Calculated properties

crystal & case & method & remark & theoretical intrinsic coercivity from the steepest slope of the polarization-reversal path, forward [MV/cm] & intrinsic E$_c$ from the steepest slope of the path (backward) [MV/cm] \\
\hline
polar orthorhombic (Pca21) HfO$_2$ with Sr on 3.12% of the cation sites and compensating vacancies on 1.56% of the O sites & (001) film, -2% biaxial strain, Hf$_{31}$SrO$_{63}$ SQS cell, homogeneous polarization switching via Pbcm with O crossing the cation planes & r²SCAN+rVV10 & this method missed its lab check; real films switch at far lower fields & 21.7 & 20.6 \\
polar orthorhombic (Pca21) Hf0.5Zr0.5O2 with La on 6.25% of the cation sites, Ti on 3.12% of the cation sites and compensating vacancies on 1.56% of the O sites & stress-free, one quasi-random Zr15Hf14La2TiO63 cell, uniform polarization reversal through the tetragonal structure & LDA & the same calculation in r2SCAN+rVV10 missed its lab check; real films switch at far lower fields & 11.5 & 8.2 \\
wurtzite ZnO with Mg on 16.7% of the cation sites & (0001) film at -2% biaxial strain, one quasi-random Zn40Mg8O48 cell, uniform polarization reversal through the layered hexagonal structure & LDA & the same calculation in r2SCAN+rVV10 missed its lab check; real films switch at far lower fields & 42.4 & 42.4 \\
wurtzite GaN in which Ca replaces 6.25% of the cations and 2.08% of the N sites are left vacant for charge compensation & zero stress, one Ga$_{45}$Ca$_3$N$_{47}$ SQS supercell, coherent switching path through the planar layered-hexagonal structure & LDA & the same calculation in r2SCAN+rVV10 missed its lab check; real films switch at far lower fields & 40.1 & 40.0 \\
polar orthorhombic (Pca21) Hf0.5Zr0.5O2 with Mg on 3.12% of the cation sites and compensating vacancies on 1.56% of the O sites & (001) film at -3% biaxial strain, one quasi-random Zr16Hf15MgO63 cell, uniform polarization reversal with oxygen crossing the cation planes, through Pbcm & PBEsol & the same calculation in r2SCAN+rVV10 missed its lab check; real films switch at far lower fields & 17.6 & 18.0 \\
Ca,Ta-codoped polar orthorhombic ZrO$_2$ (Pca2₁) with 3.12% Ca and 6.25% Ta on the cation sites & zero external stress, single Zr$_{29}$Ta$_2$CaO$_{64}$ SQS cell, concerted ferroelectric switching by O migration across the cation layers via Pbcm & r2SCAN & the same calculation in r2SCAN+rVV10 missed its lab check; real films switch at far lower fields & 15.2 & 15.4 \\
polar orthorhombic HfO$_2$ with Ce substituting for 6.25% of the cations & (001) film with ε$_{xx}$ = ε$_{yy}$ = -2% in the film plane, one Hf$_{30}$Ce$_2$O$_{64}$ SQS supercell, homogeneous reversal, former spacer layers carrying the polarization afterwards and former polar layers acting as spacers & LDA & the same calculation in r2SCAN+rVV10 missed its lab check; real films switch at far lower fields & 16.4 & 16.2 \\
polar orthorhombic HfO$_2$ with Te substituting for 3.12% of the cations & unstressed, a single quasi-random Hf$_{31}$TeO$_{64}$ supercell, uniform P reversal in which polar and spacer layers trade places & LDA & the same calculation in r2SCAN+rVV10 missed its lab check; real films switch at far lower fields & 21.1 & 21.1 \\
Al-doped, O-deficient Pca2_1 ZrO$_2$ with Al on 6.25% of cation sites and O vacancies on 1.56% (charge-compensating) plus 3.12% (uncompensated) of the O sites & zero external stress, single Zr$_{30}$Al$_2$O$_{61}$ SQS cell, concerted ferroelectric switching by O migration across the cation layers via Pbcm & PBEsol & the same calculation in r2SCAN+rVV10 missed its lab check; real films switch at far lower fields & 17.1 & 12.4 \\
polar orthorhombic (Pca21) HfO$_2$ with Be on 3.12% of the cation sites and compensating vacancies on 1.56% of the O sites & cell relaxed to zero stress, single Hf$_{31}$BeO$_{63}$ SQS, all units switched together via the tetragonal structure & LDA & the same calculation in r2SCAN+rVV10 missed its lab check; the tetragonal structure is distorted; real films switch at far lower fields & 15.7 & 12.8 \\
scandium-doped wurtzite GaN (8.33% of cation sites) & biaxially strained (-1%) (0001) film, single Ga$_{44}$Sc$_4$N$_{48}$ SQS, coherent polarization reversal through the layered hexagonal phase & r²SCAN+rVV10 & this method missed its lab check; real films switch at far lower fields & 44.4 & 44.6 \\
wurtzite Al0.67Sc0.33N with B on 8.33% of the cation sites & (0001) film at -1% biaxial strain, one quasi-random Al28Sc16B4N48 cell, uniform polarization reversal through the layered hexagonal structure & LDA & the same calculation in r2SCAN+rVV10 missed its lab check; real films switch at far lower fields & 19.0 & 33.1 \\
polar orthorhombic (Pca21) Hf$_{0.5}$Zr$_{0.5}$O$_2$ with Ca on 3.12% of the cation sites and compensating vacancies on 1.56% of the O sites & (111) film, +2% biaxial strain, Zr$_{16}$Hf$_{15}$CaO$_{63}$ SQS cell, homogeneous polarization switching via Pbcm with O crossing the cation planes & r²SCAN+rVV10 & this method missed its lab check; real films switch at far lower fields & 18.1 & 16.6 \\
polar orthorhombic (Pca21) ZrO2 with Gd on 6.25% of the cation sites and compensating vacancies on 1.56% of the O sites & (001) film at -2% biaxial strain, one quasi-random Zr30Gd2O63 cell, uniform polarization reversal with oxygen crossing the cation planes, through Pbcm & r2SCAN & the same calculation in r2SCAN+rVV10 missed its lab check; real films switch at far lower fields & 16.3 & 14.5 \\
polar orthorhombic (Pca21) HfO$_2$ with Ba on 3.12% of the cation sites and compensating vacancies on 1.56% of the O sites & 0% biaxially strained (001) film, disorder represented by a single Hf$_{31}$BaO$_{63}$ SQS, concerted polarization flip along the tetragonal pathway & PBEsol & the same calculation in r2SCAN+rVV10 missed its lab check; the tetragonal structure is distorted; real films switch at far lower fields & 15.8 & 7.5 \\
polar orthorhombic (Pca21) Hf0.5Zr0.5O2 with uncompensated vacancies on 3.12% of the O sites & stress-free, one quasi-random Hf16Zr16O62 cell, uniform polarization reversal through the tetragonal structure & r2SCAN & the same calculation in r2SCAN+rVV10 missed its lab check; real films switch at far lower fields & 14.9 & 14.5 \\
polar orthorhombic (Pca21) HfO2 with Ca on 3.12% of the cation sites and compensating vacancies on 1.56% of the O sites & stress-free, one quasi-random Hf31CaO63 cell, uniform polarization reversal with oxygen crossing the cation planes, through Pbcm & PBEsol & the same calculation in r2SCAN+rVV10 missed its lab check; real films switch at far lower fields & 18.7 & 18.6 \\
polar orthorhombic (Pca21) HfO$_2$ with Lu on 6.25% of the cation sites and compensating vacancies on 1.56% of the O sites & cell relaxed to zero stress, single Hf$_{30}$Lu$_2$O$_{63}$ SQS, all units switched together via the tetragonal structure & r²SCAN+rVV10 & this method missed its lab check; the tetragonal structure is distorted; real films switch at far lower fields & 17.6 & 14.0 \\
polar orthorhombic (Pca21) HfO$_2$ with Mg on 3.12% of the cation sites and compensating vacancies on 1.56% of the O sites & (111) film, -2% biaxial strain, Hf$_{31}$MgO$_{63}$ SQS cell, homogeneous polarization switching via Pbcm with O crossing the cation planes & r2SCAN & the same calculation in r2SCAN+rVV10 missed its lab check; real films switch at far lower fields & 17.3 & 18.1 \\
polar orthorhombic (Pca21) ZrO2 with Ge on 12.5% of the cation sites, with the dopants clustered on neighbouring sites & stress-free, Zr28Ge4O64 cell, uniform polarization reversal with the polar and spacer layers swapping roles & r2SCAN & the same calculation in r2SCAN+rVV10 missed its lab check; real films switch at far lower fields & 4.1 & 2.5 \\
neodymium-doped wurtzite GaN (4.17% of cation sites) & zero stress, one Ga$_{46}$Nd$_2$N$_{48}$ SQS supercell, coherent switching path through the planar layered-hexagonal structure & r²SCAN+rVV10 & this method missed its lab check; real films switch at far lower fields & 38.9 & 38.9 \\
charge-compensated La/Sc co-doped polar orthorhombic Hf$_{0.5}$Zr$_{0.5}$O$_2$ (Pca2_1) with La on 3.12% and Sc on 3.12% of cation sites and vacancies on 1.56% of O sites & unstressed, a single quasi-random Hf$_{15}$Zr$_{15}$LaScO$_{63}$ supercell, uniform P reversal in which polar and spacer layers trade places & r²SCAN+rVV10 & this method missed its lab check; another path to the same state is lower; real films switch at far lower fields & 16.7 & 14.0 \\
polar orthorhombic (Pca21) HfO$_2$ with 75% Zr on the cation sites, the dopants filling adjacent cation planes in turn, normal to the a axis & zero stress, Zr$_{24}$Hf$_8$O$_{64}$ supercell, homogeneous switching via Pbcm with O atoms crossing the cation planes & LDA & the same calculation in r2SCAN+rVV10 missed its lab check; real films switch at far lower fields & 15.2 & 15.2 \\
vacancy-compensated, anion-doped Pca2₁ ZrO$_2$ with N on 3.12% of anion sites and 1.56% of O sites empty & zero stress, Zr$_{32}$O$_{61}$N$_2$ supercell, homogeneous switching via Pbcm with O atoms crossing the cation planes & LDA & the same calculation in r2SCAN+rVV10 missed its lab check; real films switch at far lower fields & 16.5 & 16.5 \\